Simulation summary

r²SCAN run on Ca-Zn-Al compound Ca3Zn8Al [R3m] finished: real part ε1 of the complex permittivity for 633 nm light = -24, imaginary dielectric function ε2(633 nm) = 27